Simulation summary

1. PbCr₅S₈ (space group C2/m): HSE calculated energy band gap 0.0 eV
2. Ca₂Pt₄Ga₃Bi (space group P4̄m2): r²SCAN size of the Bi NMR quadrupolar coupling CQ 281 MHz, maximum bismuth nuclear quadrupole resonance (NQR) frequency 46.9 MHz